DFT results

* Tm2Ta3Ge4 (P21/c): DFT (r2SCAN) principal plasma energy ratio ħω_p,mid/ħω_p,max 0.92, fraction of incident solar radiation absorbed by a flat surface 49 %, light transmittance τ_v of a layer of thickness 200 nm under daylight illumination 0.00 %, quasi-static Q_LSPR (−ε_1/ε_2) at 555 nm 0.00, power reflection coefficient at 555 nm 47 %, reflectivity difference ΔR between polarisations at λ = 555 nm 1 points